DFT results

According to r2SCAN meta-GGA, interstitial C at the coincidence interface of Si-terminated NiSi2(111) with O-terminated α-quartz SiO2(0001) (one solute atom per 0.88 nm², matched at 7:4 surface cells, rotated by 19.1°, SiO2 strained by 2.4% and 2.4%) (remark: not checked against measurements; an idealized interface, with no sites tried inside the SiO2; the partner has distorted; the conductor would break within itself first; the bare oxygen-rich face may have a lower form) has an E_seg^FS, interstitial solute from bulk NiSi2 to the NiSi2 fracture surface (negative = bound) of -2.43 eV.